Within r²SCAN+rVV10 fit to orders, mean field, GaCrSe3 (P-3m1) is found to have a mean-field Curie temperature by the fit to orders of 504 K.
Within HSE, sodium trifluoromanganate (P1) is found to have a calculated band gap of 4.34 eV.